Crystal; Space group; Case; Theory; Remark; Result
wurtzite-derived Mg2PN3; -; -; r2SCAN; -; "density 3.12 g/cm³; energy above competing phases -244 meV/atom; cohesive energy 4.65 eV/atom"
CsBa2GaTe4; Pnma; -; r2SCAN+rVV10; -; "shear modulus 10 GPa; Young's modulus 27 GPa"
LaNiGa2; Cmmm; -; r2SCAN; -; "shear modulus 49 GPa; Young's modulus 124 GPa"
Mg3HgTe4; I-42m; (102) surface; r2SCAN+rVV10; -; surface energy 0.41 J/m²
Sr2AgCd2V3O12(101) surface; I41/acd; -; r2SCAN; may be polar; surface energy 0.95 J/m²
Mo8O15N; P1; -; r2SCAN; -; bulk modulus 275 GPa
CsKSn2O3; R-3m; -; r2SCAN+rVV10; -; "shear modulus 19 GPa; Young's modulus 49 GPa"
Ti4RuOs3; R-3m; -; r2SCAN; -; net magnetic moment 0.00 μB per atom
Na3TlF6; Pna21; -; r2SCAN; -; volume 13.5 Å³ per atom
ZrSn3O8; Pmmm; -; r2SCAN, at 300 K with vibrations; -; volume at 300 K with vibrations by r2SCAN 12.40 Å³ per atom
Pt6SbAsTe2; R3m; spin-orbit: if heavy; the Boltzmann equation for a metal (on r2SCAN's electron-phonon coupling, with PBEsol's spin-orbit correction); -; "phonon-limited resistivity at 300 K in r2SCAN, with any correction for spin-orbit coupling 23.37 μΩ cm; phonon-limited resistivity at 300 K along the best direction in r2SCAN, with any correction for spin-orbit coupling 16.59 μΩ cm; ratio of the highest to the lowest resistivity by direction in r2SCAN, with any correction for spin-orbit coupling 7.70; mean free path of electrons at 300 K in r2SCAN, with any correction for spin-orbit coupling 7.9 nm; Drude lifetime of the electrons at 300 K in r2SCAN, with any correction for spin-orbit coupling 12.2 fs; resistivity at 300 K of a square wire 8 nm wide in r2SCAN, with any correction for spin-orbit coupling 28.2 μΩ cm"
Th2Pa2SnN4Te; P4/mmm; -; r2SCAN; -; "density 9.89 g/cm³; energy above competing phases 26 meV/atom; cohesive energy 6.72 eV/atom; states at Fermi level 0.10 per eV per atom"